| Crystal | Functional | Energy difference ΔE with respect to the starting configuration [eV] |
|---|---|---|
| Si: the Si(001) surface with 2 P and 4 H added, structure 885ca4 | r²SCAN | -0.59 |